When HfSnPt2Se8 (P2/m) is calculated with LDA (remark: doubtful: it includes the strain energy of another functional's geometry), the E_f is -0.56 eV atom⁻¹. When trigonal VRu2MoN4 (P3m1, no. 156) is calculated with PET-OMat-S (machine-learned potential), the E_f is -0.08 eV atom⁻¹. When trigonal AuAg2InSn4 (P-3m1, no. 164) is calculated with HSE06, the E_f is 0.05 eV atom⁻¹. We ran PBEsol on orthorhombic CuInGaTe4 (P222, no. 16) and found that its E_f is -0.18 eV atom⁻¹. When rhombohedral AgSb2Te4 (R-3m, no. 166) is calculated with MACE-MPA-0 (machine-learned potential) (remark: doubtful: it includes the strain energy of another functional's geometry), the E_f is -0.13 eV atom⁻¹. We ran PET-OMat-S (machine-learned potential) on Sc3Pd2Hg (P4/mmm) and found that its E_f is -0.74 eV atom⁻¹. When tetragonal LaRuAuGa2 (P4/nmm, no. 129) is calculated with WC (remark: doubtful: it includes the strain energy of another functional's geometry), the E_f is -0.50 eV atom⁻¹. We ran PBEsol on Fe8Ag (I4/mmm) and found that its E_f is 0.18 eV atom⁻¹. We ran rev-vdW-DF2 on rhombohedral Ta4SiC5 (R3m, no. 160) and found that its E_f is 0.39 eV atom⁻¹. We ran r2SCAN+rVV10 on Sc4PtNi2In (R-3m) and found that its E_f is -0.68 eV atom⁻¹. We ran BLYP on monoclinic CaNiPt3S5O3 (Cm, no. 8) (remark: not the ground state; doubtful: it includes the strain energy of another functional's geometry) and found that its E_f is -0.65 eV atom⁻¹. When tetragonal Co2PdFe9 (P4/mmm, no. 123) is calculated with r²SCAN, the E_f is -0.09 eV atom⁻¹. When monoclinic La2OsRu2Ni (C2/m, no. 12) is calculated with r²SCAN, the E_f is -0.22 eV atom⁻¹. Experimentally, VPO5 (phase not stated) has a formation enthalpy of -1658.5 kJ/mol (298 K). When tetragonal vanadyl phosphate (VPO5) (P4/nmm, no. 129) (initially P4/nmm) is calculated with LDA (remark: doubtful: it includes the strain energy of another functional's geometry), the E_f is -2.57 eV atom⁻¹. We ran LDA on orthorhombic PbSi4C3Ge2 (Imm2, no. 44) and found that its E_f is 0.27 eV atom⁻¹. We ran rVV10 on trigonal ordered VSe1.75S0.25 (P3m1, no. 156) (FM spin arrangement) and found that its E_f is -0.68 eV atom⁻¹. We ran HSE06 on Ca6Zn2N (Fm-3m) and found that its E_f is -0.31 eV atom⁻¹. We ran r²SCAN on Hf2ZrCo9 (R-3m) (remark: doubtful: a missing or small moment may come from starting with too little spin, or none) and found that its E_f is -0.10 eV atom⁻¹. We ran MS1 on trigonal Ge3Si2C (P3m1, no. 156) (remark: doubtful: it includes the strain energy of another functional's geometry) and found that its E_f is 0.43 eV atom⁻¹. When tetragonal LaCuSe (P4/nmm, no. 129) is calculated with HSE06 (remark: doubtful: it includes the strain energy of another functional's geometry), the E_f is -0.90 eV atom⁻¹. We ran r²SCAN on trigonal Ag2NiSn (P3m1, no. 156) and found that its E_f is 0.20 eV atom⁻¹. We ran optB86b-vdW on InAlSe2 (C2/c) (remark: doubtful: it includes the strain energy of another functional's geometry) and found that its E_f is -0.70 eV atom⁻¹. We ran PBEsol on LaCoSn4 (Cmcm) and found that its E_f is -0.45 eV atom⁻¹. We ran AM05 on monoclinic strontium orthovanadate (Sr3V2O8) (C2, no. 5) (remark: doubtful: it includes the strain energy of another functional's geometry) and found that its E_f is -2.96 eV atom⁻¹. We ran PET-OMat-S (machine-learned potential) on Bi5SiS5 (C2/m) and found that its E_f is -0.10 eV atom⁻¹. We ran optPBE-vdW on monoclinic Pt3Pd4Sn (C2/m, no. 12) (remark: doubtful: it includes the strain energy of another functional's geometry) and found that its E_f is -0.20 eV atom⁻¹. We ran r2SCAN+D3(BJ) on rhombohedral WMoS2Se2 (R3m, no. 160) and found that its E_f is -0.84 eV atom⁻¹. We ran r²SCAN on BaScCuS3 (Cmcm) and found that its E_f is -1.91 eV atom⁻¹. When Ba4Ge2N4Br2ICl (P1) is calculated with PBEsol, the E_f is -1.17 eV atom⁻¹. When tetragonal Sc5Rh4Pd (P4/mmm, no. 123) is calculated with r²SCAN, the E_f is -1.05 eV atom⁻¹. When triclinic Ga2Al2Te5Se (P1, no. 1) is calculated with r²SCAN, the E_f is -0.53 eV atom⁻¹. When tetragonal AuBSe2 (I-42d, no. 122) is calculated with r²SCAN, the E_f is 0.04 eV atom⁻¹.